First-principles data

- CH3CH2I* → C2H5* + I* on acac-precovered Mo(110) (2.3 acac/nm²), 1.75 nm² cell, acac: acetylacetonate: harmonic transition-state theory on optB88-vdW//rev-vdW-DF2 (remark: the same calculation in rev-vdW-DF2 missed its lab check on clean surfaces' barriers; the layer has a lower arrangement that the search missed; any barrier to entering the layer is left out) log10 of the reactive sticking coefficient at 300 °C, neglecting site blocking by the layer -0.3
- reaction Ru(C6H6)(tmm)* → Ru(CH2C(CH)CH2)(C6H6)* + H* on Ru(0001) precovered with 10.1 H per nm², 1.59 nm² cell, tmm: trimethylenemethane: harmonic transition-state theory on optB88-vdW//rev-vdW-DF2 (remark: the same calculation in rev-vdW-DF2 missed its lab check on clean surfaces' barriers; the search may have missed a lower arrangement of the layer; any barrier to entering the layer is left out; may be too fast, as any rise to the separated fragments isn't counted) log10 of the reactive sticking coefficient at 300 °C, neglecting site blocking by the layer 0.0
- the reaction IrCl(CO)3* → IrCl(CO)2* + CO* on Ir(111) precovered with 21.3 B per nm², 1.03 nm² cell: harmonic transition-state theory on r²SCAN+rVV10//rev-vdW-DF2 (remark: the same calculation in rev-vdW-DF2 missed its lab check on clean surfaces' barriers; the barrier may be too high, as the path starts above the reactants' lowest state; the search may have missed a lower arrangement of the layer; may be too fast, as any rise to the separated fragments isn't counted) log10 of the reaction probability per gas-surface collision at 300 °C 0.0
- reaction Rh(CH2CHCHCH2)(Cp)* → Rh(cyclo[CCHCHCHCH])(CH2CHCHCH2)* + H* on Rh(111) precovered with 10.2 O per nm², 1.57 nm² of surface per periodic cell: harmonic transition-state theory on RPBE//rev-vdW-DF2 (remark: only an estimate, as no saddle converged; may be too fast, as any rise to the separated fragments isn't counted) log10 of the reactive sticking coefficient at 300 °C, neglecting site blocking by the layer -24.3